When tetragonal Pd2AuZn5 (space group I4/mmm, tetragonal) is calculated with r2SCAN meta-GGA, the unscreened plasma energy of free electrons is 7.07 eV, the least unscreened plasma energy over polarisations is 6.63 eV, the plasmonic quality −ε1/ε2 at 633 nm is 2.9, the sunlight absorbed by an opaque piece is 21 %, the daylight through a 10 nm film is 47 % and the width of hyperbolic range is 0.00 eV. When Ba2Ni9B6 (space group R-3c) is calculated with r2SCAN meta-GGA, the unscreened plasma energy of free electrons is 2.45 eV, the least unscreened plasma energy over polarisations is 2.11 eV, the lowest plasmon is 17.11 eV, the sunlight absorbed by an opaque piece is 48 %, the daylight through a 10 nm film is 30 % and the width of hyperbolic range is 0.00 eV. We ran r2SCAN meta-GGA on hexagonal Ti4AlSnN2 (space group P-6m2, hexagonal) and found that its unscreened plasma energy of free electrons is 3.96 eV, its least unscreened plasma energy over polarisations is 2.56 eV, its lowest plasmon is 15.01 eV, its sunlight absorbed by an opaque piece is 44 %, its daylight through a 10 nm film is 22 % and its width of hyperbolic range is 0.00 eV. We ran r2SCAN meta-GGA on orthorhombic Ti2Zn2Al (space group Cmmm, orthorhombic) and found that its unscreened plasma energy of free electrons is 3.39 eV, its least unscreened plasma energy over polarisations is 2.62 eV, its lowest plasmon is 15.73 eV, its sunlight absorbed by an opaque piece is 43 %, its daylight through a 10 nm film is 25 % and its width of hyperbolic range is 0.00 eV.